Computed values

| compound | symmetry | case | method | remark | result |
|---|---|---|---|---|---|
| hafnium substituted on the zirconium site at the 180° domain wall on (010) in ferroelectric Pca2_1 ZrO2 | - | DW type: locally Pbca with tetragonal pattern inverted and no polar-layer offset, charge: 0, defect position in nonpolar parent cell: (0, 0, 0), DW area per defect: 54 Å², DW motion: O through the cation plane | HSE06 on r2SCAN+rVV10 geometries | not checked against measurements | barrier for the wall to step through the defect (easier direction) 0.811 eV; barrier for the wall to step through the defect (harder direction) 0.814 eV; highest overall climb for the wall to pass the defect (easier direction) 0.811 eV; highest overall climb for the wall to pass the defect (harder direction) 0.814 eV; barrier for the same area of wall without the defect 0.768 eV |
| monoclinic InGaZnO4 | P2/m | V(O)–Li(Zn) pair, Ga and Zn ordered in rows, charge 0, spin 1/2, on the O site with 3 In and 1 Zn at a mean 2.12 Å, about Cs symmetry, nucleus: O with 1 Ga at 1.98 Å and 3 In at 2.19 to 2.23 Å, 2.19 Å from the atom with the most spin, mean of 2 alike | r2SCAN on HSE06 geometries | this charge is never the stable one; in a test radical the isotropic part was over 25% off the all-electron value | isotropic ¹⁷O hyperfine coupling a -75.4 MHz; axial ¹⁷O hyperfine coupling b (A∥ = a + 2b) -9.43 MHz |
| hexagonal BN | P63/mmc | brittle cleavage parallel to the (0001) crystallographic plane, layered hexagonal form, fracture between atomic planes initially 3.26 Å apart, B and N in the top layer of each fracture surface | r2SCAN+rVV10 | - | traction (at a rigid opening of 0.15 Å) 1.34 GPa; traction (at a rigid opening of 0.3 Å) 2.02 GPa; traction (at a rigid opening of 0.45 Å) 2.33 GPa; traction (at a rigid opening of 0.55 Å) 2.36 GPa; traction (at a rigid opening of 0.6 Å) 2.36 GPa; traction (at a rigid opening of 0.8 Å) 2.23 GPa |
| monoclinic HfO2 | P21/c | Hf-vacancy-assisted migration of Hf-site Ti, path: the lowest for long-range travel along one line, charge -4 | r2SCAN | a rival form or path lies close; not checked against measurements | migration barrier at a hydrostatic volume change of -1.5% 2.384 eV; migration barrier at a hydrostatic volume change of +1.5% 2.318 eV; migration barrier at -2% biaxial strain in the (001) plane 2.553 eV; migration barrier at +2% biaxial strain in the (001) plane 2.100 eV; migration barrier at -1% strain under uniaxial stress along [100] 2.381 eV; migration barrier at +1% strain under uniaxial stress along [100] 2.349 eV |